Computed values

Formula & Case & Theory & Remark & Result \\
\hline
rutile SnO2 & gallium replacing tin next to a hydrogen interstitial defect, most favourable atomic arrangement for each defect charge & HSE & not checked against measurements & transition level above valence band (+1/0) 0.27 eV; pressure coefficient of the transition level's height above the valence band (+1/0) -8 meV/GPa; pressure coefficient of the transition level's depth below the conduction band (+1/0) 63 meV/GPa \\
gas-phase dissociation SiCl3(NMe2)⁻ → SiCl3⁻ + NMe2 & - & ωB97M-V//ωB97X-D3(BJ) & not checked against measurements & dissociation energy at 0 K 1.36 eV \\